First-principles data

At the DFT (PBEsol) level, hexagonal delafossite CuScO2 (11-20) (8.0 Å thick layer) shows a VBM depth below vacuum of 4.24 eV.

According to rev-vdW-DF2, a scandium atom occupying a titanium lattice site (Sc_Ti) in TiMoS4 (P-6m2) (1/4 substitution) has a DOS within ~0.4 eV of EF of 0.173 states/eV per atom.